* tetragonal Mn$_{2}$CoAu (P4/mmm, No. 123), (110) slab, film 8.4 angstroms in thickness: GGA-PBEsol (remark: not the ground state) WF 4.7 eV
* tetragonal Ni$_{2}$Au$_{3}$Al$_{3}$ (P4mm, No. 99), (110) slab, film 4.6 angstroms in thickness: GGA-PBE WF 4.5 eV
* orthorhombic VNbS$_{4}$ (Cmmm, No. 65), (100) slab, film 8.2 angstroms in thickness: GGA-PBE WF 5.2 eV
* W (Im-3m), (110) surface, 6.7 Å film: rev-vdW-DF2 WF 5.1 eV [experiment: work function 5.1 eV (single crystal, (110) face, relative to W foil reference taken as 4.55 eV)]
* orthorhombic PtPd$_{3}$Ni$_{2}$Si$_{3}$ (Amm2, No. 38), (010) slab, film 15.8 angstroms in thickness: DFT-LDA WF 4.8 eV
* cubic CaAu$_{2}$Cd (Fm$\bar{3}$m, No. 225), (110) slab, film 9.7 angstroms in thickness: r²SCAN+D4 WF 3.4 eV
* monoclinic cobalt monogermanide (C2/m, No. 12), (100) slab, film 17.1 angstroms in thickness: GGA-PBE WF 4.5 eV
* rutile-type iridium dioxide, (001) slab, film 4.8 angstroms in thickness: GGA-PBEsol WF 4.9 eV